At the DD-PBE0 level, a substitutional fluorine impurity (F_O) in low-density (4.75 g cm⁻³) amorphous InGaZnO4 (O site, d(Ga–O) = 1.86, 1.89 Å and d(In–O) = 2.23 Å in the defect-free cell) (remark: a learned potential made the glass; not checked against measurements; one site in one model) shows a (-/+) charge transition level below the CBM of 0.18 eV.